First-principles data

## hexagonal InN, As_In center, charge +2
HSE06 results
d(As–N) to the closest N atom: 1.85 Å
bond-stretching force constant k between As and its nearest N neighbor: 10.9 eV/Å²
d(As–N) for the 2nd–4th nearest N atoms: 1.86 Å
bond-stretching force constant between arsenic and each of its 2nd to 4th closest nitrogen atoms: 10.2 eV/Å²